Calculated properties

* intermetallic BaSr2Pd2 in Cmc21: mBEEF (remark: doubtful: it includes the strain energy of another functional's geometry) energy of formation -0.53 eV per atom
* intermetallic HfZrIr4Zn2 in I-4m2: GGA-PBEsol energy of formation -0.59 eV per atom
* MgCdSTe in Pmc21: r²SCAN energy of formation -1.00 eV per atom
* Hg3ZnSSeTe2 in Fmm2: PET-OMat-S (machine-learned potential) energy of formation -0.25 eV per atom